Calculated properties

Within r2SCAN-D4//ωB97X-D3(BJ), the gas-phase dissociative electron attachment e⁻ + TiI3 → TiI2 + I⁻ (remark: not checked against measurements) is found to have a thermochemical threshold energy at 0 K of 0.11 eV.

the gas-phase dissociative electron attachment e⁻ + HfCl4(thf) → HfCl4⁻ + THF (thf: tetrahydrofuran) was studied in ωB97M-V//ωB97X-D3(BJ) (remark: not checked against measurements), where its thermochemical threshold energy at 0 K equals -0.17 eV.

the gas-phase dissociative ionization e⁻ + SiMe3(OAc) → SiMe2(OAc) + CH3⁺ + 2 e⁻ was studied in ωB97M-V//ωB97X-D3(BJ) (remark: not checked against measurements), where its thermochemical threshold energy at 0 K equals 13.70 eV.

Within B2GP-PLYP-D3(BJ)//ωB97X-D3(BJ), the gas-phase dissociative ionization e⁻ + EtC≡CEt → CH3CH2CCCH2CH2 + H⁺ + 2 e⁻ (parent molecule: 3-hexyne) (remark: this method's mean absolute error is over its lab check's limit) is found to have a thermochemical threshold energy at 0 K of 17.82 eV.

Within r2SCAN-D4//ωB97X-D3(BJ), the gas-phase ion-pair formation e⁻ + n-Si4H10 → Si2H5⁺ + Si2H5⁻ + e⁻ (parent molecule: tetrasilane) (remark: not checked against measurements) is found to have a thermochemical threshold energy at 0 K of 9.06 eV.

Within r2SCAN-D4//ωB97X-D3(BJ), Br-atom loss on electron ionization of gaseous FeBr(CO)₄ (products: Fe(CO)₄⁺ + Br + 2 e⁻) (remark: not checked against measurements; a ground state's spin is unsure) is found to have a thermochemical threshold energy at 0 K of 10.40 eV.

the gas-phase dissociative electron attachment e⁻ + SbCl4 → SbCl3 + Cl⁻ was studied in r2SCAN-D4//ωB97X-D3(BJ) (remark: not checked against measurements), where its thermochemical threshold energy at 0 K equals -2.47 eV.

Within r2SCAN-D4//ωB97X-D3(BJ), the gas-phase dissociative electron attachment e⁻ + Sn(NEtMe)2 → Sn(NEtMe) + NEtMe⁻ (remark: not checked against measurements) is found to have a thermochemical threshold energy at 0 K of 1.85 eV.

the gas-phase dissociative ionization e⁻ + Zr(CH2Ph)Cl3 → ZrCl3 + CH2Ph⁺ + 2 e⁻ was studied in PBE0-D3(BJ)//ωB97X-D3(BJ) (remark: not checked against measurements), where its thermochemical threshold energy at 0 K equals 9.91 eV.

the formation of the BrF₂⁺/F⁻ ion pair in electron collisions with free BrF₃ molecules was studied in r2SCAN-D4//ωB97X-D3(BJ) (remark: not checked against measurements), where its thermochemical threshold energy at 0 K equals 9.81 eV.

Within r2SCAN-D4//ωB97X-D3(BJ), the gas-phase dissociative ionization e⁻ + Ir(CNMe) → Ir⁺ + CNMe + 2 e⁻ (CNMe: methyl isocyanide) (remark: not checked against measurements; a ground state's spin is unsure) is found to have a thermochemical threshold energy at 0 K of 11.95 eV.

the gas-phase ion-pair formation e⁻ + CrI3 → CrI2⁺ (rearranged) + I⁻ + e⁻ was studied in ωB97M-V//ωB97X-D3(BJ) (remark: not checked against measurements; unsure, as CCSD(T) disagrees), where its thermochemical threshold energy at 0 K equals 7.29 eV.

Within PBE0-D3(BJ)//ωB97X-D3(BJ), neutral loss of SH on electron ionization of gaseous CH₂SH (products: CH₂⁺ + SH + 2 e⁻) (parent molecule: sulfanylmethyl radical) (remark: not checked against measurements) is found to have a thermochemical threshold energy at 0 K of 14.35 eV.

Within ωB97M-V//ωB97X-D3(BJ), the gas-phase dissociative ionization e⁻ + BH(NMe3) → BH⁺ + NMe3 + 2 e⁻ (remark: not checked against measurements; a ground state's spin is unsure) is found to have a thermochemical threshold energy at 0 K of 10.80 eV.

Within r2SCAN-D4//ωB97X-D3(BJ), the gas-phase dissociative electron attachment e⁻ + tBuSH → (CH3)2CSH⁻ + CH3 (parent molecule: tert-butanethiol) (remark: not checked against measurements) is found to have a thermochemical threshold energy at 0 K of 2.62 eV.

the gas-phase dissociative ionization e⁻ + WH2Cl → WH2⁺ (rearranged) + Cl + 2 e⁻ was studied in r2SCAN-D4//ωB97X-D3(BJ) (remark: not checked against measurements), where its thermochemical threshold energy at 0 K equals 12.94 eV.